Simulation summary

CdZn2F2Br4 (I4/mmm, no. 139); PET-MAD-S 1.6 (machine-learned potential) (remark: doubtful: the cell and its end members may not have kept one structure); energy of mixing from Cd3F2Br4 and Zn3F2Br4 in the I4/mmm structure: -16.47 meV/atom